First-principles data

Task: estimate the SevenNet-l3i5 (machine-learned potential) result for SiVW (space group I4mm, #107).
Answer: enthalpy of formation -0.3 eV per atom

Q: What does LAK give for In2TaTi3 (space group P4/mmm, #123) (at 2.5 GPa)?
A: The N(E) within ~0.2 eV of E_F is 0.585 states/eV per atom.